Task: estimate the DFT-r2SCAN result for Ga3PdSc in Pm-3m.
Answer: unscreened Drude plasma energy 4.45 eV, ħω of the lowest plasmon 14.63 eV, αs (opaque sample) 42 %, visible transmittance T_vis at a film thickness of 10 nm 22 % and average imaginary part of the interband relative permittivity (800–2500 nm) 31

Task: estimate the DFT-r2SCAN result for Mo5W7 in C2/m.
Answer: unscreened Drude plasma energy 7.36 eV, ħω of the lowest plasmon 10.67 eV, αs (opaque sample) 37 %, visible transmittance T_vis at a film thickness of 10 nm 16 %, energy width ΔE of the hyperbolic window 0.00 eV and average imaginary part of the interband relative permittivity (800–2500 nm) 21